First-principles data

Crystal & Symmetry & Case & Method & Result \\
\hline
Cs$_4$NCl & P$\bar{4}$3m, cubic & - & PBEsol & ω$_{max}$(Γ) of the simulation cell 215.4 cm^-1 \\
In$_3$GaSe$_3$S & - & two-dimensional structure & vdW-DF-cx & E$_{vac}$ − E$_{CBM}$ 4.61 eV \\